Simulation summary

NiZr6N4 (space group Cmcm) by r2SCAN -> plasma frequency 3.18 eV, rms Fermi velocity 3.43 ×10⁵ m/s, resistivity times mean free path 18.5 ×10⁻¹⁶ Ω m², lowest plasma frequency 2.49 eV, highest plasma frequency 3.69 eV, resistivity times mean free path along best axis 14.1 ×10⁻¹⁶ Ω m²
tetragonal CaLa$_{2}$SbN (space group P4/mmm, tetragonal) by r²SCAN+rVV10 -> resistivity times mean free path along worst axis 15.0 ×10⁻¹⁶ Ω m²
cubic Rb$_{2}$CuRhCl$_{6}$ (space group Fm$\bar{3}$m, cubic) by r2SCAN -> nearest neighbours (Rh–Cl) 2.40 Å, nearest neighbours (Cu–Cl) 2.48 Å, nearest neighbours (Rb–Cl) 3.45 Å
tetragonal YCrMnSi$_{2}$ (space group I$\bar{4}$m2, tetragonal) by r2SCAN -> electrons per atom (filled shells, Y 4d) 2.2, band centre from the Fermi level (filled shells, Y 4d) -2.94 eV, electrons per atom (filled shells, Cr 3d) 5.1, band centre from the Fermi level (filled shells, Cr 3d) -2.37 eV, electrons per atom (filled shells, Mn 3d) 5.6, band centre from the Fermi level (filled shells, Mn 3d) -3.24 eV
tetragonal LaNiGe (space group I4$_{1}$md, tetragonal) by r2SCAN -> volume 21 Å³/atom
Zr3RhPt2Al3 (space group P-62m) by r2SCAN -> interband ε2 (3 eV) 13, interband ε2 (5 eV) 10
monoclinic Th$_{2}$CoNi (space group P2$_{1}$/m, monoclinic) by r2SCAN -> resistivity times mean free path along worst axis 17.9 ×10⁻¹⁶ Ω m²
tetragonal CuIn$_{5}$S$_{8}$ (space group P$\bar{4}$2m, tetragonal) by r2SCAN -> mean Bader charge (Cu) 0.53 e, mean Bader charge (In) 1.32 e, mean Bader charge (S) -0.89 e